DFT results

Compound & Space group & Case & Method & Result \\
\hline
Fe2YO & Imma & -1.5% uniaxial strain along [010] & GGA-PBEsol & longest O bond length in the first coordination shell 1.929 Å; mean lateral strain ε$_{lat}$ 0.488 % \\
La$_5$ZnPb$_3$ & #193 & - & PET-OMAD-S (machine-learned potential) & volume 30.7 Å³ per atom \\